{"compound": "aqueous-phase deprotonation step [MoO2F(OH)(H2O)2] → [MoO3F(H2O)]⁻ + H2O + H⁺", "method": "ωB97M-V/SMD//B3LYP-D4 with no outer waters and a literature proton hydration energy", "remark": "this method missed its lab check; the method's mean absolute error on like measurements is 4.1 log units", "pKa value at 25 °C": 0.2, "standard Gibbs free energy change for the reaction at 25 °C [kJ/mol]": 0.9}
{"compound": "ionization of [RuO2F(OH)(H2O)] in water to its conjugate base [RuO2F(OH)2]⁻ and H⁺", "method": "ωB97M-V/SMD//B3LYP-D4 with no outer waters and a literature proton hydration energy", "remark": "this method missed its lab check; the method's mean absolute error on like measurements is 4.1 log units; a closed shell was kept, though an open one is lower", "pKa value at 25 °C": -0.2, "standard Gibbs free energy change for the reaction at 25 °C [kJ/mol]": -1.1}
{"compound": "dissociation step [Ta(OH)4(H2O)2]⁺ = [TaO(OH)3(H2O)2] + H⁺ (aqueous)", "method": "PBE0-D3(BJ)/SMD//B3LYP-D4 with 12 explicit outer waters", "remark": "the same calculation in ωB97M-V/SMD missed its lab check; the method's mean absolute error on like measurements is 2.2 log units", "pKa value at 25 °C": 3.0}
{"compound": "the aqueous equilibrium [TiF3(OH)(H2O)2] ⇌ [TiF3(OH)2]⁻ + H2O + H⁺", "method": "ωB97M-V/C-PCM//B3LYP-D4 with no outer waters and a literature proton hydration energy", "remark": "the same calculation in ωB97M-V/SMD missed its lab check", "pKa value at 25 °C": 2.9}
{"compound": "ionization equilibrium C3H6O3 ⇌ H⁺ + C3H5O3⁻ (aqueous)", "system": "ligand, in any protonation state: L-lactate", "method": "r2SCAN-D4/SMD//B3LYP-D4 with no outer waters and a literature proton hydration energy", "remark": "the same calculation in ωB97M-V/SMD missed its lab check; the method's mean absolute error on like measurements is 3.4 log units", "pKa value at 25 °C": 5.1}
{"compound": "loss of H⁺ from [VO2Cl(OH)]⁻ to give [VO3Cl]²⁻ in aqueous solution", "method": "ωB97M-V/SMD//B3LYP-D4 with no outer waters and a literature proton hydration energy", "remark": "this method missed its lab check; the method's mean absolute error on like measurements is 4.1 log units", "pKa value at 25 °C": 11.0, "standard Gibbs free energy change for the reaction at 25 °C [kJ/mol]": 62.9}
{"compound": "the aqueous equilibrium [Ni(OH)2(H2O)4]⁺ ⇌ [Ni(OH)3(H2O)3] + H⁺", "method": "r2SCAN-D4/SMD//B3LYP-D4 with no outer waters and a literature proton hydration energy", "remark": "the same calculation in ωB97M-V/SMD missed its lab check; the method's mean absolute error on like measurements is 4.0 log units", "pKa value at 25 °C": 4.9}
{"compound": "ionization of [Ge(C6H4O2)(OH)2(H2O)] in water to its conjugate base [Ge(C6H4O2)(OH)3]⁻ and H⁺", "system": "ligand, in any protonation state: catecholate", "method": "ωB97M-V/SMD//B3LYP-D4 with 12 explicit outer waters plus a DLPNO-CCSD(T) correction found without them", "remark": "the same calculation in ωB97M-V/SMD missed its lab check; the method's mean absolute error on like measurements is 1.9 log units", "pKa value at 25 °C": 3.0}